Simulation summary

With DFT-PBEsol, we obtain for ZnPb2SeTe2 in I-4m2 (remark: doubtful) a mean electronic dielectric constant ε∞ of 10.21 and a long-wavelength refractive index n∞ averaged over polarisation directions of 3.195. With r2SCAN0, we obtain for Ta2O5 in Pbam (remark: doubtful: it includes the strain energy of another functional's geometry) a total-energy difference E − E_Cmmm of 110.7 meV per atom.